First-principles data

Formula; Case; Functional; Remark; Maxwellian-averaged ionization rate coefficient at an electron temperature of 2 eV [m³/s]; Maxwellian-averaged ionization rate coefficient at an electron temperature of 3 eV [m³/s]; Maxwellian-averaged ionization rate coefficient at an electron temperature of 5 eV [m³/s]; Maxwellian-averaged ionization rate coefficient at an electron temperature of 10 eV [m³/s]
gaseous BH3(OMe2); name: (dimethyl ether)trihydridoboron; binary-encounter-Bethe (BEB) theory on G0W0 levels//ωB97X-D3(BJ); not checked against measurements; 1.9e-16; 1.8e-15; 1.3e-14; 7.2e-14